First-principles data

Hf-site Al in monoclinic hafnia (P2_1/c, monoclinic) (charge 0, spin 1/2, about C1 symmetry, nucleus: O with 3 Hf at 2.04 to 2.17 Å, 2.74 Å from the atom with the most spin) was studied in HSE06 (remark: a lower, rearranged state exists), where its ¹⁷O HFC principal value Aii (lowest in magnitude) equals -1.67 MHz, its ¹⁷O principal hyperfine coupling constant (middle by magnitude) equals -1.99 MHz, its largest-magnitude principal value of the ¹⁷O hyperfine tensor equals -23.3 MHz and its core contribution to the ¹⁷O Fermi contact term equals 5.88 MHz.

The O-O pair (O_{C}–O_{C}) in 4H-silicon carbide (4H polytype, charge -1, spin 1/2, on the hexagonal site of C and the hexagonal site of C, about C1 symmetry, nucleus: O with 3 Si at 1.67 to 1.92 Å, part of the defect, 1.86 Å from the atom with the most spin) was studied in HSE06, where its ¹⁷O HFC principal value Aii (lowest in magnitude) equals -4.36 MHz, its ¹⁷O principal hyperfine coupling constant (middle by magnitude) equals -4.93 MHz, its largest-magnitude principal value of the ¹⁷O hyperfine tensor equals -17.1 MHz and its core contribution to the ¹⁷O Fermi contact term equals 3.09 MHz.

Fe on Al's site in α-Al2O3 (R-3c) (charge -1, spin 2, about C1 symmetry, nucleus: O with 3 Al at 1.80 to 1.91 Å and 1 Fe at 2.01 Å, 2.01 Å from the atom with the most spin) was studied in HSE06, where its ¹⁷O HFC principal value Aii (lowest in magnitude) equals -6.48 MHz, its ¹⁷O principal hyperfine coupling constant (middle by magnitude) equals -8.13 MHz, its largest-magnitude principal value of the ¹⁷O hyperfine tensor equals -13.4 MHz and its core contribution to the ¹⁷O Fermi contact term equals 1.22 MHz.

Within HSE06, Si-site Au in α-quartz silica (P3_221, trigonal) (charge +1, spin 1, about C1 symmetry, nucleus: O with 1 Si at 1.65 Å and 1 Au at 1.87 Å, 1.87 Å from the atom with the most spin, the higher in isotropic coupling's size of 2 such) is found to have a ¹⁷O HFC principal value Aii (lowest in magnitude) of 16.2 MHz, a ¹⁷O principal hyperfine coupling constant (middle by magnitude) of 18.3 MHz, a largest-magnitude principal value of the ¹⁷O hyperfine tensor of -72.2 MHz and a core contribution to the ¹⁷O Fermi contact term of 25.7 MHz.